Computed values

Q: What does transition-state theory on rev-vdW-DF2//r²SCAN+rVV10 give for the reaction C4H10O3P* + H2O → BuPO3H2 + OH* at a full inhibitor layer of butylphosphonic acid (bound by BuPO3H2 → PC4H10O3* + ½ H2; 5.2 per nm²) on bare cubic-phase TaN(100) with a distortion (1.54 nm² cell, gas at 10 Pa) (remark: r2SCAN+rVV10 missed its lab check on layers' densities and losses; the ideal slab's distortion is peculiar to this cell; the reference surface relaxed to a lower form)?
A: The Arrhenius activation energy at 250 °C, relative to the adsorbed state is 0.40 eV, the base-10 logarithm of the unimolecular rate constant from the adsorbed state in s⁻¹ at 250 °C is 5.1 and the log10 of the reaction probability per surface collision at 250 °C is -18.4.

Task: estimate the rev-vdW-DF2//r²SCAN+rVV10 result for the reaction Ru(EtCp)(dmpd) → C14H19Ru* + H* (by C-H scission; Ru(EtCp)(dmpd) = (2,4-dimethylpentadienyl)(ethylcyclopentadienyl)ruthenium) at a full inhibitor layer of ethanol (bound by EtOH → C2H5O* + ½ H2; 5.7 per nm²) on Ru(0001) (clean surface) (1.57 nm² cell) (remark: not checked against measurements; the inhibitors move aside, over an unknown barrier).
Answer: reaction energy from the separated reactants to the adsorbed products 0.94 eV